First-principles data

Compound	Symmetry	Method	Remark	ΔHf [eV atom⁻¹]
MgSnO₃	Cmcm	DFT-HSE06	-	-1.98
Sn₃Ge₃Pb₂	R3m	rSCAN	doubtful: it includes the strain energy of another functional's geometry	0.13
Ir₂InCd	P4/mmm	RPA@r²SCAN	-	-0.01
MgHg₄Se₄Te	I4̄m2	DFT-PBEsol	-	-0.38
Al₃GaGeSb₂Te	Cm	DFT-HSE06	-	-0.27
Ag₂AuTlTiO₄	P4̄2m	MACE-MPA-0 (machine-learned potential)	-	-0.97
Zr₂ZnIn	Pmmm	DFT-r2SCAN	-	-0.35
Sr₃AsClBr₂	P4/mmm	DFT-r2SCAN	-	-2.25
Mg₂ZnO₃	P6̄m2	DFT-r2SCAN	-	-2.52
Y₂CuIn	P4/mmm	DFT-r2SCAN	-	-0.44
KIBr2	R-3m	MS1	-	-1.04
Mg₂ZnSSe₂	Cmc2₁	MACE-MPA-0 (machine-learned potential)	-	-1.11
SnGeSi₄	P3m1	LAK	-	0.14
TlPbI₃	I4/mcm	DFT-HSE06	-	-0.76
CsNa₂P	R3m	DFT (LDA)	doubtful: it includes the strain energy of another functional's geometry	-0.30
Au₂Mg₃	R3̄m	DFT-r2SCAN	-	-0.28
Mg₂TeF₂	I4/mmm	DFT (LDA)	doubtful: it includes the strain energy of another functional's geometry	-2.40
Y₃Ru₂Zn	P4/mmm	DFT-r2SCAN	-	-0.39
TaPtS3Se	P3m1	HSE06+D3(BJ)	-	-0.47
HfPdCuIn	F4̄3m	mBEEF	-	-0.53
NiCuSb₂	P3̄m1	rSCAN	doubtful: it includes the strain energy of another functional's geometry	-0.13
Cd₂SeTe	I4̄2d	DFT-r2SCAN	-	-0.66
AgPt₂Zn₂Ga₂	R3̄m	SCAN	doubtful: it includes the strain energy of another functional's geometry	-0.49
MgInAlSeS₃	P1	PET-OMAD-S (machine-learned potential)	-	-0.96